Crystal & Space group & Theory & Refractive index at 589 nm (along a) & Refractive index at 589 nm (along b) & Refractive index at 589 nm (along c) \\
\hline
Sn$_{4}$AuK$_{3}$ & Pmmn & r2SCAN shifted to the HSE06 gap & 3.34 & 3.62 & 2.92 \\